Computed values

Ta(110)/Ta-terminated Ta2B(001) interface
functional: r2SCAN+rVV10
interfacial cleavage energy: 4.90 J/m^2
min(W_sep, 2γ_metal): 4.90 J/m^2
θ_c: 45 °
equilibrium interface separation d_eq: 2.45 angstrom

SiC(110) (F-43m) on MgS(100)
functional: r2SCAN+rVV10
work of separation (WoS): 0.62 J/m^2
smallest cross-interface atomic separation: 2.18 angstrom
interface dipole potential: 0.60 eV

NiAl(110)/Li2O(110) interface
functional: r2SCAN+rVV10
remark: this method failed a lab check: a work of adhesion's change between two substrates
interfacial cleavage energy: 1.25 J/m^2
min(W_sep, 2γ_metal): 1.25 J/m^2
θ_c: 112 °

ZrN(100) on RuSi(100)
functional: r2SCAN+rVV10
remark: this method failed a lab check: work of separation
work of separation (WoS): 3.49 J/m^2

Mo2C(111) on As(0001)
functional: r2SCAN+rVV10
work of separation (WoS): 2.42 J/m^2
smallest cross-interface atomic separation: 2.47 angstrom
Φ(film) − Φ(substrate): -0.28 eV

tetragonal HfO2(100) on YF3(010)
functional: r2SCAN+rVV10
work of separation (WoS): 1.34 J/m^2
smallest cross-interface atomic separation: 2.04 angstrom
interface dipole potential: -1.30 eV

Be2C(111) on PrAlO3(10-11)
functional: r2SCAN+rVV10
work of separation (WoS): 1.30 J/m^2
smallest cross-interface atomic separation: 1.61 angstrom
interface dipole potential: 1.25 eV

P3121 Te(10-10) on Fm-3m LiBr(100)
functional: r2SCAN+rVV10
work of separation (WoS): 0.20 J/m^2
smallest cross-interface atomic separation: 3.40 angstrom
interface dipole potential: 0.07 eV

TaRu(101) on YB12(110)
functional: r2SCAN+rVV10
work of separation (WoS): 5.10 J/m^2
smallest cross-interface atomic separation: 2.16 angstrom
Φ(film) − Φ(substrate): -0.72 eV

GaSb(110) on LaYO3(001)
functional: r2SCAN+rVV10
work of separation (WoS): 1.40 J/m^2
smallest cross-interface atomic separation: 1.92 angstrom

Nb(110)/N-terminated Ta2N(11−21) interface
functional: r2SCAN+rVV10
interfacial cleavage energy: 3.89 J/m^2
min(W_sep, 2γ_metal): 3.89 J/m^2
θ_c: 55 °
equilibrium interface separation d_eq: 1.32 angstrom

YAg(111) on Bi2Te3(0001)
functional: r2SCAN+rVV10
remark: this method failed a lab check: work of separation
work of separation (WoS): 2.30 J/m^2

Cu3Al(001) on ZnGeO3(0001)
functional: r2SCAN+rVV10
remark: this method failed a lab check: work of separation
work of separation (WoS): 1.71 J/m^2

TbAsO4(100) on La2O2Te(101)
functional: r2SCAN+rVV10
work of separation (WoS): 0.63 J/m^2
smallest cross-interface atomic separation: 2.20 angstrom
interface dipole potential: 1.64 eV

TaB2(10-11) on TbPO4(100)
functional: r2SCAN+rVV10
remark: this method failed a lab check: work of separation
work of separation (WoS): 0.84 J/m^2

RuSb2(110) on ZrS3(001)
functional: r2SCAN+rVV10
work of separation (WoS): 0.32 J/m^2
smallest cross-interface atomic separation: 3.13 angstrom
interface dipole potential: -0.55 eV